compound	symmetry	system	method	result
tetragonal SiPd2	I4/mmm	+2.25% shear strain between [100] and [001]	r²SCAN	avg. NN distance r_NN 2.487 angstrom; min. Pd–1NN distance 2.487 angstrom
Cu2Pd5	C2/m	on the lattice of Pt2Pd5	r²SCAN	avg. NN distance r_NN 2.720 angstrom; mean bond length between the Cu site and its 12 nearest neighbours 2.757 angstrom